First-principles data

Q: What does a thermal average over PBEsol's bands (fitted to HSE06's, with spin-orbit coupling) give for RbKZnPb (space group P21/m) (carriers: electrons)?
A: The m*<sub>cond</sub> (electrons) is 0.61 m₀.